Computed values

* amorphous Ga-Zn oxide (Ga:Zn = 2:1), Ga atom (bonded to 4 O at 1.82 to 1.86 Å) (the higher in coupling of 2 such), defect-free, quenched sample 3: r²SCAN (remark: such values missed their lab check; a learned potential made the glass) ⁷¹Ga quadrupole coupling C_Q (eQV_zz/h) 10.9 MHz, quadrupolar asymmetry 0.52
* amorphous-phase Ga2O3, Ga atom (bonded to 4 O; 3.97 Å from the defect) at an O vacancy (charge +2; the missing O was bonded to 2 Ga; nearest metals Ga at 2.5 Å, Ga at 2.9 Å, Ga at 3.2 Å, Ga at 3.4 Å and Ga at 3.6 Å): r²SCAN (remark: such values missed their lab check; a learned potential made the glass; includes a lasting rearrangement of the glass) ⁷¹Ga quadrupole coupling C_Q (eQV_zz/h) -12.0 MHz, quadrupolar asymmetry 0.85
* amorphous In-Ga oxide (In:Ga = 1:5), Ga atom (bonded to 5 O; 3.25 Å from the defect) at interstitial H (charge -1; as a hydroxyl; nearest metals Ga at 2.2 Å, Ga at 2.3 Å, In at 2.7 Å, Ga at 3.3 Å and Ga at 3.6 Å): HSE06 on r2SCAN geometries (remark: such values missed their lab check; a learned potential made the glass; the structure isn't a minimum in HSE06; it may ionize in a larger cell; metals trap two of the electrons, and in HSE06 such forms are almost never as stable as charge +1) ⁷¹Ga quadrupole coupling C_Q (eQV_zz/h) 15.8 MHz
* a-In–Ga–Zn–O with cation ratio In:Ga:Zn = 1:4:1, Ga atom (bonded to 4 O at 1.82 to 1.91 Å), pristine structure from quench run 8: r²SCAN (remark: such values missed their lab check; a learned potential made the glass) ⁷¹Ga quadrupole coupling C_Q (eQV_zz/h) 15.2 MHz, quadrupolar asymmetry 0.86